Calculated properties

Within r²SCAN, the (110) surface of Mo3Pt2N (P4132) is found to have a WF of 4.75 eV.

Within r²SCAN, the (110) surface of rutile GeO2 (P42/mnm) is found to have an E_surf of 1.20 J/m².